Relaxed structures from a DFT study of the aqueous cleavage of the In-O bond of In(OH)F(H2O)-OIn(OH)2(H2O) (a cluster model of In2O3) by acid hydrolysis with H3O⁺; 3 further explicit waters, hydrolysis

They can include metastable forms and fragments. Learned potentials proposed many of the starting structures.

The products' complex (1 F, 16 H, 2 In and 10 O atoms, charge +1, singlet), relaxed in B3LYP-D4 in a continuum of water:
29
pbc="F F F"
O -1.936 -0.219 1.255
In -2.35 0.534 -0.644
O -3.994 1.677 -1.106
O -1.072 -0.155 -2.145
O -0.96 2.237 -0.215
In 1.946 -0.37 0.526
O 0.191 -1.581 1.111
O 1.136 1.489 1.004
F 2.987 -2.095 0.139
O 1.386 -0.109 -1.589
O 2.749 -0.574 2.671
O -3.767 -1.31 -0.958
O 3.935 0.696 0.095
H -2.67 -0.767 1.572
H -3.758 2.615 -1.037
H -1.349 -1.031 -2.455
H -0.699 -1.045 1.177
H 0.026 -2.322 0.507
H 0.984 1.567 1.958
H -0.097 1.936 0.275
H -0.674 2.711 -1.013
H 1.838 -0.724 -2.188
H 0.367 -0.16 -1.815
H 2.553 -1.433 3.082
H 2.395 0.093 3.284
H -3.316 -2.166 -0.867
H -4.188 -1.333 -1.833
H 3.821 1.596 -0.253
H 4.514 0.241 -0.539

The reactants' complex (1 F, 16 H, 2 In and 10 O atoms, charge +1, singlet), relaxed in B3LYP-D4 in a continuum of water:
29
pbc="F F F"
O -1.956 2.029 -1.721
In -1.651 0.152 -0.352
O -0.832 -0.796 -2.039
O -2.808 1.081 1.098
O 0.302 0.855 0.31
In 2.01 -0.427 0.474
O 0.969 -1.98 1.452
O -3.727 -0.525 -1.176
F 3.87 -1.316 0.454
O 1.648 -0.992 -1.64
O 2.506 0.516 2.521
O -1.449 -1.816 0.719
O 3.163 1.396 -0.337
H -2.275 2.798 -1.219
H -1.017 -0.291 -2.844
H 0.627 -0.936 -1.859
H -1.139 2.326 -2.155
H 1.377 -2.842 1.278
H -3.71 -1.398 -1.602
H -4.412 -0.586 -0.489
H 0.22 1.42 1.094
H -2.223 1.486 1.755
H 1.935 -1.895 -1.849
H 2.501 1.488 2.525
H 2.656 2.224 -0.279
H -2.006 -1.853 1.512
H -0.469 -1.94 1.042
H 1.884 0.251 3.22
H 4.008 1.574 0.11
